DFT results

DFT (PBEsol) gives HfTiO4 (Cm) an a-axis lattice constant of 12.72 Å, a unit-cell parameter b of 3.857 Å, a c-axis lattice parameter of 6.725 Å, a ρ<sub>calc</sub> of 6.116 g cm⁻³, an average distance from each atom to its closest neighbor of 1.905 Å and an angle between the a and c axes of the conventional cell of 107.1 °. As measured, HfTiO4 (Pbcn) has a density of 7.21 g/cm³.

PET-OMAD-S (machine-learned potential) predicts that Na₄AsBr (I4/mmm) (-1% isotropic strain within the (001) plane) (remark: without LO-TO splitting) has a highest-frequency Γ mode without LO–TO splitting of 206 cm⁻¹.

PET-MAD-S 1.6 (machine-learned potential) predicts that YInAs<sub>4</sub>Al<sub>2</sub>N<sub>8</sub> (Cm, no. 8) has an E<sub>form</sub> of -0.2 eV per atom.

DFT-LDA gives AgRu<sub>3</sub> (Pm-3m, no. 221) (remark: doubtful) a bulk modulus B of 294 GPa.